Simulation summary

We ran r2SCAN meta-GGA on CaAu2Al (P63/mmc) and found that its volume is 20.8 Å³ per atom.
We ran r2SCAN+rVV10 on monoclinic Ba₄BrI₂P (P2/m, No. 10) and found that its volume is 38.6 Å³ per atom.
When YVGe3 (P63/mmc) is calculated with r2SCAN meta-GGA, the volume is 18.5 Å³ per atom.
When trigonal NiNp₂O₉Rb₃ (P3̄m1, No. 164) is calculated with r2SCAN+U, the volume is 14.6 Å³ per atom.
When orthorhombic Ag₂F₄Mg (Cmmm, No. 65) is calculated with r2SCAN meta-GGA, the volume is 13.0 Å³ per atom.
We ran r2SCAN+U on Co-Cl boracite (B₇ClCo₃O₁₃) (R3c, No. 161) and found that its volume is 9.2 Å³ per atom.
We ran r2SCAN meta-GGA on Ti6Fe5Ga (Immm) and found that its volume is 13.9 Å³ per atom.
We ran r2SCAN meta-GGA on monoclinic Mn₂Pd₆Sb (C2/m, No. 12) and found that its volume is 15.6 Å³ per atom.
When tetragonal Ag₃F₈K₂ (P4/mmm, No. 123) is calculated with r2SCAN meta-GGA, the volume is 16.0 Å³ per atom.
When tetragonal AlInSb₂ (P4̄m2, No. 115) is calculated with r2SCAN+rVV10, the volume is 31.8 Å³ per atom.
When monoclinic AcK₂O₁₂Pu₃ (C2/m, No. 12) is calculated with r2SCAN+U, the volume is 17.1 Å³ per atom.
When orthorhombic Cd₃Ho (Cmcm, No. 63) is calculated with r2SCAN meta-GGA, the volume is 22.9 Å³ per atom.
When orthorhombic MnSi₂Y (Pnma, No. 62) is calculated with r2SCAN meta-GGA, the volume is 17.4 Å³ per atom.
When tetragonal As₃La₂Pd₄Zn (P4̄m2, No. 115) is calculated with r2SCAN meta-GGA, the volume is 19.4 Å³ per atom.
When Tl2CdNiF6 (Fm-3m) is calculated with r2SCAN+U, the volume is 15.2 Å³ per atom.
We ran r2SCAN+rVV10 on monoclinic Au₂HfTe₃ (P2₁/m, No. 11) and found that its volume is 27.3 Å³ per atom.
When Sc2NiIn2Sn4 (Cmmm) is calculated with r2SCAN meta-GGA, the volume is 22.2 Å³ per atom.
When orthorhombic Ca₂Mg₃Sn₄ (Cmce, No. 64) is calculated with r2SCAN meta-GGA, the volume is 26.3 Å³ per atom.
When monoclinic I₂SSb₂Se (Pm, No. 6) is calculated with r2SCAN+rVV10, the volume is 32.5 Å³ per atom.
When cubic Al₂NTa₃ (P4₁32, No. 213) is calculated with r2SCAN meta-GGA, the volume is 14.3 Å³ per atom.
We ran r2SCAN meta-GGA on monoclinic Cm₃SiS₆Cl (P2₁, No. 4) and found that its volume is 22.6 Å³ per atom.
We ran r2SCAN meta-GGA on orthorhombic GaPt₂Ti (Pmmn, No. 59) and found that its volume is 15.0 Å³ per atom.
We ran r2SCAN meta-GGA on triclinic F₆LaPd (P1̄, No. 2) and found that its volume is 13.6 Å³ per atom.
When Sc2CoSi3 (Cm) is calculated with r2SCAN meta-GGA, the volume is 15.3 Å³ per atom.